| Compound | Space group | Theory | Remark | Energy of mixing from Ba2Pt4GeSb3 and Sr2Pt4GeSb3 in the P-4m2 structure [meV/atom] |
|---|---|---|---|---|
| Ba₃SrPt₈Ge₂Sb₆ | Fmm2 | SevenNet-l3i5 (machine-learned potential) | doubtful: the cell and its end members may not have kept one structure | -1.751 |